monoclinic ZnPaBr$_{6}$ (C2/m) was studied in DFT-HSE06, where its calculated minimum direct band gap equals 2.71 eV. Rb5AgBi2 (P63/mmc) was studied in DFT-HSE06, where its calculated minimum direct band gap equals 0.63 eV, its calculated energy gap including spin-orbit interaction equals 0.14 eV and its calculated minimum vertical band gap in the presence of SOC equals 0.14 eV.